First-principles data

CmVO4 (P21/c) by r²SCAN+U → bulk modulus B0 113 GPa
triclinic AuIn3Te5 (P1) by Boltzmann equation in r²SCAN+rVV10 → fractional contribution of intermode tunnelling to κph at room temperature from the phonon Boltzmann equation in r2SCAN 19.14 %, max-to-min anisotropy ratio of the phonon thermal conductivity at room temperature from r²SCAN BTE calculations 1.44, κ_lat along the lowest-conductivity axis (T = 300 K, BTE, r²SCAN) 0.36 W/(m·K), average relative linewidth ⟨Γ/ω⟩ at room temperature from the r2SCAN phonon Boltzmann equation 5.94 %, isotropically averaged lattice contribution to the thermal conductivity at room temperature (vdW-corrected r2SCAN) 0.45 W/(m·K)
Ti3Zn4Al5 (Pmmm) by PBEsol → bulk modulus B0 115 GPa
Cs3VTe4 (Pnma) by HSE06 → calculated energy band gap 1.73 eV
Zr5Te4 (I4/m) by r2SCAN → heat of formation -0.96 eV atom⁻¹
monoclinic Cu4Mg2HfTiO8 (C2) by an independent-particle absorption spectrum (r²SCAN, shifted to HSE06's gap) → calculated blueshift of the optical absorption onset from the electronic band gap 0.06 eV, optical birefringence at 589 nm 0.159, refractive index at 589 nm 2.38
orthorhombic TlIn3S3 (Pnnm) by r²SCAN+rVV10 → calculated energy band gap 1.14 eV
monoclinic NaCa2C6S2 (P21/m) by r2SCAN → heat of formation -0.88 eV atom⁻¹
triclinic TlScZr3Ti4O16 (P1), (001)-oriented surface by r2SCAN (remark: may be polar) → specific surface energy 0.24 J m⁻²
spinel magnesium cobaltite, temperature: 300 by Boltzmann equation in r²SCAN → orientation-averaged phonon thermal conductivity at room temperature from r²SCAN Boltzmann transport calculations 64.28 W/(m·K), κ_lat along the lowest-conductivity axis (T = 300 K, BTE, r²SCAN) 64.28 W/(m·K), max-to-min anisotropy ratio of the phonon thermal conductivity at room temperature from r²SCAN BTE calculations 1.00, average relative linewidth ⟨Γ/ω⟩ at room temperature from the r2SCAN phonon Boltzmann equation 0.39 %, fractional contribution of intermode tunnelling to κph at room temperature from the phonon Boltzmann equation in r2SCAN 1.68 %
tetragonal LaAlO3 (lanthanum aluminum oxide) (I4/mcm) by an optimally tuned hybrid with spin-orbit coupling → calculated energy band gap 5.71 eV [experimental value: LaAlO3 (perovskite, R-3c): band gap = 5.6 eV]
BiAsO4 (I41/a), temperature: 900, bands: hse06, carriers: electrons, doping: 19 by phonons at Γ and the response to a field (r²SCAN) → static dielectric constant εs (AMSET input) 33.2, effective polar optical phonon energy ħω_po 47 meV
PbHfO3 (R3c) by r2SCAN → ε(0) 66.3 [experimental value: PbHfO3 (perovskite): static permittivity = 100]
Rh2As (Fm-3m) by r2SCAN → volume 15.4 A^3/atom
trigonal Pb2BiMgTiNbO9 (P3c1) by HSE06 → magnetic moment per atom 0.00 μB per atom
hexagonal Lu2Ta3N4 (P63/mmc) by r2SCAN → bulk modulus B0 266 GPa
tetragonal VTc6Ge (P4/mmm), spin polarization neglected by r2SCAN → volume 14.1 A^3/atom
In2SnSe3 (P3m1) by r²SCAN+rVV10 → bulk modulus B0 25 GPa
tetragonal BiSb (bismuth antimonide) (I4mm) by r²SCAN+rVV10 → magnetic moment per atom 0.00 μB per atom
Mg3MoO6 (R-3) by TASK → TASK-calculated energy separation between the lowest direct gap and the fundamental gap 0.11 eV
Cu2CdSiTeS3 (Cm) by perturbation theory (r²SCAN) → electronic relative permittivity εel provided to AMSET 7.7
rhombohedral Y2Si7O2 (R-3m) by HSE06 → calculated energy band gap 0.99 eV
Bi2Te3·4H2O (Cm) by HSE06 → calculated minimum direct band gap 1.70 eV
orthorhombic Ba2GeTe (Cmcm) by r²SCAN+rVV10 → calculated density 5.12 g cm⁻³, energy relative to competing phases 64 meV per atom, cohesive energy 4.12 eV atom⁻¹, density of states at the Fermi level 0.11 per eV per atom